Calculated properties

At the rev-vdW-DF2 on r²SCAN+rVV10 geometries level, one H2 molecule in amorphous SiCN:H with a hydrogen content of 21 at.% (simulation cell Si46N32C26H28) (at one cell's lowest site, centred 2.42 Å from the nearest atom of the undisturbed glass, closest contact H to H 2.38 Å) (remark: not checked against measurements; the glass is a bond-switching model; for the intact gas, which may also react with the glass) shows an insertion energy (from the gas phase, negative when bound) of -0.17 eV.
According to optB86b-vdW on r²SCAN geometries, W_Mo in molybdenum disilicide [#139] (remark: not checked against measurements; may not be converged with the cell's size) has a defect formation energy of dissolved W, chemical potentials fixed by bulk W and bulk Mo of 0.44 eV.
At the r²SCAN+rVV10 on r²SCAN geometries level, an added Mg atom in a-SiO2 (charge +2, Fermi level at mid-gap, mean over cells' lowest sites) (remark: not checked against measurements; a learned potential made the glass) shows a solution energy relative to bulk Mg of -0.24 eV and an E_sol (ref. free Mg atom) of -2.05 eV.
According to RPBE on rescaled r²SCAN geometries, interstitial B in WSi2 [I4/mmm] (most stable site, B next to 4 Si and 4 W, B taken from B2H6 with release of H2) (remark: not checked against measurements) has a heat of solution without zero-point correction of 2.86 eV and a ZPE-corrected solution energy (ZPE from r2SCAN) of 2.54 eV.